DFT results

crystal & space group & functional & theoretical E$_{g}$^dir [eV] & theoretical E$_{gap}$ with SO coupling [eV] \\
\hline
Ca5Al2As6 & Pbam & HSE & 0.95 & 0.94 \\